First-principles data

crystal & space group & case & method & remark & result \\
\hline
Si0.5Ge0.5(100)-(2×1), with one F on each dimer atom & - & etch step (*Si)GeF3 + *Si-F → *Si + *Si + GeF4(g) (GeF4 leaving, with a neighbour's F; once the site has reacted with 2 F2), at a site where one Ge atom starts bonded to F at 1.70, F at 1.74, F at 1.75, Si at 2.38 Å, 1.22 nm² cell & rev-vdW-DF2//r²SCAN+rVV10 & not checked against measurements; one random arrangement of the alloy; other bonds change too & energy of reaction to the adsorbed products, desorption energy not included 1.79 eV \\
diamond-cubic Ge & - & substitutional Y dopant (Y_Ge), lowest-energy configuration for each charge state & HSE & - & (+/-) transition level above the valence band 0.06 eV; pressure dependence of the (+1/-1) level above EV, d(ET − EV)/dP -10 meV/GPa; pressure dependence of the (+1/-1) level depth below EC, d(EC − ET)/dP 61 meV/GPa \\
amorphous-phase InGaZnO4 & - & O atom (bonded to 1 In, 1 Ga and 1 Zn; 2.58 Å from the defect) at an O vacancy (charge +2; the missing O was bonded to 1 Ga and 2 Zn; nearest metals Zn at 1.9 Å, Ga at 2.1 Å, Zn at 2.6 Å, Zn at 2.8 Å and Zn at 3.3 Å) & r²SCAN & not checked against measurements; a learned potential made the glass; without the cell's charged background, about 0.2 eV higher per unit of positive charge; with the core hole its sign may differ & initial-state ΔBE(O 1s) vs. the O mean in the defect-free film 0.03 eV; initial-state O 1s core-level binding energy shift relative to the same atom in the defect-free structure 0.27 eV \\
near-interface Ga dangling bond with three As back-bonds at HfO2/GaAs(110) & - & 1.0 Å into the GaAs from interface 2, the lower (110) face of GaAs against HfO2, total charge 0, reaction: Ga• + H2 → Ga-H + H & r²SCAN & one path at one site in one model; the released atom ends up bonded, not free; only H's modes are counted; not checked against measurements & zero-point energy of the transition state minus that of the reactant state, with hydrogen -0.120 eV; zero-point correction to the forward migration or reaction barrier for ²H -0.085 eV; change in reverse barrier height due to zero-point energy, H case -0.123 eV; ΔZPE‡_rev (D) -0.087 eV; ΔE_ZPE (reaction, H) 0.003 eV; ZPE correction to ΔE_rxn with D in place of H 0.002 eV \\
reaction OH* → H* + O* on Si-terminated tetragonal MoSi2(112) precovered with 7.3 O per nm² & - & in-plane cell area 1.24 nm² & rev-vdW-DF2 & not checked against measurements; the surface itself rearranges; the layer rearranges into a lower form than its reference; the layer has a lower arrangement that the search missed; may include a further rebuilding of the surface & reaction energy with each species adsorbed separately -1.13 eV \\
hydroxyl-terminated wurtzite ZnO(0001) with bridging OH at a surface density of 5.6 nm⁻² & - & surface O atom (bonded to Zn, and to W of the adsorbate; 0.5 Å above the adsorbate-free surface's top heavy atom) beside the adsorbed product of the step O-H* + WF6 → O-WF5* + HF, adsorbed at a surface density of 0.92 × 10¹⁴ per cm² & r²SCAN ΔSCF on r²SCAN+rVV10 geometries & its lab check passed, but had no case like this; the slab has an unscreened polarization field; the product may have lower forms; less sure, as electrons probably drifted into a level that the hole pulls down & final-state (screening) contribution to the O 1s binding energy shift from the substrate line 0.32 eV \\
asymmetrical tilt boundary (0 0 1)/(-7 7 2) in face-centered cubic copper, tilt axis [110], misorientation 78.6° & - & - & r²SCAN & not checked against measurements; a lower structure may exist; may depend on the cell's size & grain boundary energy 0.68 J m⁻² \\
monoclinic ZrO2 & P21/c & interstitial Be, in the lowest form on its migration path & HSE & not checked against measurements & Ω_rel for q = +2 with EF at the valence-band maximum 2.3 Å^3; V_rel (q = +2, EF = CBM) 1.1 Å^3 \\
the reaction Ir(acac)3* → Ir(CH3C(O)CC(CH3)O)(acac)2* + H* on Ir(111) precovered with 15.5 Si per nm² & - & 1.61 nm² cell, acac: acetylacetonate & harmonic transition-state theory on RPBE//rev-vdW-DF2 & an adsorbed state may be short-lived & log10 kb (s⁻¹ per site, unit coverages) at 300 °C 0.9 \\
Pt grown pseudomorphically on Nb(100) & - & - & rev-vdW-DF2 & the same calculation in r2SCAN+rVV10 missed its lab check on wetting; the program warned about an electronic state & Eb(1 ML) = (E_slab + N E_atom − EML/slab)/N 7.46 eV \\
t-phase ZrO2 (space group P42/nmc) with 9.38 cation% Y and 9.38 cation% V & - & 0 GPa, Zr26Y3V3O64 quasirandom supercell, single configuration & GGA-PBEsol & not checked against measurements & calculated energy gap (counting any defect levels) 2.23 eV \\
gaseous WCp(CO)2(NO) & - & name: dicarbonyl(cyclopentadienyl)(nitrosyl)tungsten & B2GP-PLYP-D3(BJ)//ωB97X-D3(BJ) & not checked against measurements & vertical electron affinity (VEA) -0.12 eV \\
Si-Ge bond breaking by HF2⁻(aq) in SiGe modeled as a SiHF2-GeH3 cluster & - & 3 additional explicit water molecules, 1 M etchant, associative mechanism & r²SCAN-D4/SMD//B3LYP-D4 & this method missed its lab check & ΔG(separated reactants → reactant complex) at 25 °C 27.4 kJ mol⁻¹; Gibbs free energy at 25 °C of adduct intermediate Int1 referenced to the infinitely separated reactants -8.2 kJ mol⁻¹; G_rel of the second TS (H transfer and Si–F bond formation, 25 °C, zero at the isolated reactants) 18.2 kJ mol⁻¹; Gibbs free energy of the second intermediate (adduct) relative to the separated reactants at 25 °C 11.1 kJ mol⁻¹; Gibbs energy ΔG of the Si–Ge bond-breaking transition state TS3 at 25 °C referenced to infinitely separated reactants 23.8 kJ mol⁻¹; Gibbs free energy of intermediate 3 (bond cleaved, new group on the central atom) relative to the separated reactants at 25 °C -18.7 kJ mol⁻¹ \\
the third intermediate in the aqueous cleavage of the Si-N bond of Si(NH2)2F-NHSiH3 (a cluster model of silicon nitride) by NH2O⁻ & - & 3 further explicit waters, etchant at 1 mol/L, associative path; at this point: adduct & ωB97M-V/SMD//B3LYP-D4 & - & bond order (Wiberg) of the Si–N linkage to the departing fragment 0.61; IAO charge on the central Si atom 1.75 e; IAO charge on the leaving N -1.20 e \\
isolated system of one neutral tungsten atom and one neutral rhenium atom & - & spin-polarized (unrestricted), lowest state found & scalar-relativistic r²SCAN & - & net number of unpaired electrons at 1.4 Å 1; net number of unpaired electrons at 1.5 Å 1; net number of unpaired electrons at 1.6 Å 1; net number of unpaired electrons at 1.8 Å 1 \\
β-Si3N4(0001) with 6.0 NH2 and 6.0 NH per nm² & - & band of the bend of NH bonded to two Si (the higher in wavenumber of 2 such; 3 modes per cell) at the reacting site after the step N-H* + SiH2I2 → N-SiH2I* + HI, 1.5 nm² cell & rev-vdW-DF2 & not checked against measurements; the product may have lower forms & IR band intensity per simulation cell (electric field along the surface normal) 110 km/mol \\
one Bi atom on free-standing monolayer 1T-PtSe2 with one Pt vacancy & - & where it lands from below & r²SCAN+rVV10 & this method missed its lab check & out-of-plane position relative to the sheet center plane -1.72 Å \\
gas-phase reaction SnMe3(NHMe) → SnMe3 + NHMe & - & - & PBE0-D3(BJ) & - & Sn-N bond length to the leaving ligand in the reactant 2.042 Å; total Wiberg-Mayer bond index to the leaving ligand 0.81; relaxed force constant (1/compliance constant) of the scissile bond 252 N/m; total Bader charge of the departing ligand in the reactant complex -0.57 e; vertical bond dissociation energy, electronic energy only 296 kJ mol⁻¹ \\
hydrogen interstitial (H_i) in amorphous Ga-Zn oxide with Ga:Zn = 2:1 & - & model 2 (168 atoms/cell) & DD-PBE0 + transition-state theory with r²SCAN prefactors & a learned potential made the glass; the activation energy is too high, to judge by measurements & log10 of the defect diffusion coefficient in cm²/s at 100 °C, with the Fermi level at the CBM and trapping at charge -1 -31.2; log10 of the defect diffusion coefficient in cm²/s at 200 °C, with the Fermi level at the CBM and trapping at charge -1 -24.8; log10 of the defect diffusion coefficient in cm²/s at 300 °C, with the Fermi level at the CBM and trapping at charge -1 -20.6; log10 of the defect diffusion coefficient in cm²/s at 400 °C, with the Fermi level at the CBM and trapping at charge -1 -17.7 \\
2H-MoSe2 & - & Se-site Br (Br_Se) & G0W0 from r²SCAN + r²SCAN+rVV10 relaxation energies & not converged with the cell's size; not checked against measurements & (+/0) donor level above the valence band 1.00 eV \\
Y-doped wurtzite AlN with Y on 33.3% of cation sites & - & (0001) layer biaxially strained by +2%, one Al32Y16N48 quasirandom cell, no configurational averaging & r²SCAN+rVV10 & - & mean BEC of Al perpendicular to c 2.63 e; mean Born effective charge of aluminum parallel to the c axis 2.74 e; mean BEC of Y perpendicular to c 3.15 e; mean Born effective charge of yttrium parallel to the c axis 3.42 e; mean BEC of N perpendicular to c -2.80 e; mean Born effective charge of nitrogen parallel to the c axis -2.97 e \\
Ru(0001) (bare) against a-Si3N4 terminated by NH2 at 4.3 per nm² and NH at 4.3 per nm² & - & initial uptake of bis(ethylcyclopentadienyl)ruthenium after the inhibitor 1,3-dimethylimidazol-2-ylidene (100 Pa; a layer with a one-molecule gap in each cell wherever it stays), partial pressure of the precursor: 10 Pa & transition-state theory on optB88-vdW//r²SCAN+rVV10 (no better than guessing on published processes) & r2SCAN+rVV10 missed its lab check on sticking probabilities; first steps on ideal surfaces, not a film's selectivity; one patch of a glass that a learned potential made; the slab has a lower form; this approach missed its lab check on selectivity; uptake on Ru(0001) is rough; uptake on Si3N4 is rough & log10 of the relative uptake rate on Ru(0001) versus Si3N4 at 150 °C 15.9; log10 of the relative uptake rate on Ru(0001) versus Si3N4 at 250 °C 12.8; log10 of the relative uptake rate on Ru(0001) versus Si3N4 at 350 °C 10.8 \\
MFM capacitor at V = 0 (film: Pca21 Hf0.5Zr0.5O2 (001), both electrodes: TaC (111) with C termination) & - & 8 cation planes thick, ordered alloy, rock-salt TaC strained to fit the film, single domain, polarization counted from cubic fluorite & LDA on r²SCAN+rVV10 geometries & not checked against measurements; an electrode reconstructed; an interface reacted & out-of-plane electric field Ez inside the film (negative if antiparallel to P) 1.0 MV/cm \\
the aqueous cleavage of the Si-Ge bond of Si(GeH3)F2-GeH3 (a cluster model of SiGe) by F⁻ & - & 3 further explicit waters, etchant at 1 mol/L, associative path & ωB97M-V/C-PCM//B3LYP-D4 & this method missed its lab check; ωB97M-V's barriers for Ge and SiGe are far above those from measured etch rates & Gibbs energy of activation at 25 °C taken as the largest increase from the reactants or any preceding minimum 40.6 kJ mol⁻¹; per-bond log10 TST rate (rate in s⁻¹) for 1 M etchant at T = 25 °C 5.7 \\
gas-phase reaction CH2CHCHCCCH2 → CH2CHCCCCH2 + H & - & - & a collision-limit estimate on PBE0-D3(BJ) with Lindemann falloff & not checked against measurements & upper bound on the rate constant as log10(k/s⁻¹), 300 °C, 100 Pa N2 -14.9 \\
Co & P63/mmc & (0001) cleavage through a layer of interstitial N, 1 N per 4 primitive in-plane unit cells (planar density 4.78 × 10¹⁴ cm⁻²), electrically neutral cell, fracture plane between layers initially 1.98 Å apart & r²SCAN+rVV10 on rescaled PBEsol geometries & not checked against measurements & change in rigid work of separation per N atom relative to the pure crystal -0.54 eV; ideal cleavage strength (rigid separation, estimated at the opening where the PBEsol stress peaks) 35.2 GPa; peak traction change Δσ_max/σ_max,0 relative to the pure crystal (estimated at the PBEsol peak opening) -4.5 % \\
AlHCl2 surface species on an Al3Ti(110) slab with aluminum termination & - & - & rev-vdW-DF2 & - & shortest Al_ads–Al_surf distance 2.62 Å; d(Al_ads–Ti_surf), shortest 2.66 Å; d(Cl_ads–Al_surf), shortest 2.59 Å; d(H_ads–Al_surf), shortest 1.75 Å; adsorbate Al–Cl bond length 2.26 Å; adsorbate Al–H bond length 1.79 Å \\
clean TiN(100) & - & C atom (in C9H17HfN2; bonded to H, 2 C and Hf; one of 5 alike) of the adsorbed product of the step HfCp(NMe2)3 → Hf(C5H5)(NMe2)2* + NMe2*, adsorbed at a surface density of 0.86 × 10¹⁴ per cm² & RPBE ΔSCF on r²SCAN+rVV10 geometries & not checked against measurements; the program warned about the relaxation's electronic state; the product may have lower forms & core-level C 1s binding-energy shift (relative to C bonded to H, 2 C and Hf in gaseous HfCp(NMe2)3, after adding the adsorbate-free surface's work function) -1.86 eV \\
the reaction SiFCH3* → SiCH3* + F* on Si-terminated NbSi2(10-12) & - & - & optB88-vdW//rev-vdW-DF2 & not checked against measurements & reaction energy with each species adsorbed separately -0.32 eV \\
Si(110):H with one H on every top-layer Si atom, after uptake of 2.4 HCl per nm² & - & surface area of 1.25 nm² per cell & RPBE//r²SCAN+rVV10 & a rebuilt layer, which a real surface needn't reach; r2SCAN+rVV10 missed its lab check on level shifts & vacuum level offset between the modified and unmodified surfaces (modified minus unmodified), referenced to the bulk-like region of the slab 0.33 eV \\
amorphous Ga-Zn oxide (Ga:Zn = 1:1) & - & O atom (bonded to 2 Ga and 1 Zn at 1.84 to 2.12 Å), defect-free, quenched sample 2 & HSE06 on r²SCAN geometries & such values missed their lab check; a learned potential made the glass & C_Q (e²qQ/h) of ¹⁷O 5.95 MHz \\
interstitial H near the interface of orthorhombic Hf0.5Zr0.5O2(100) on amorphous Al2O3 & - & 2.5 Å into the amorphous Al2O3 from interface 2, bonded to 1 O at charge +1, bonded to 2 Al at charge -1, Fermi level at the VBM of orthorhombic Hf0.5Zr0.5O2, against H2 molecules & HISS & one site in one model; not checked against measurements & ΔEf, charge state +1 -4.00 eV; ΔEf, charge state 0 2.79 eV; ΔEf, charge state -1 5.19 eV \\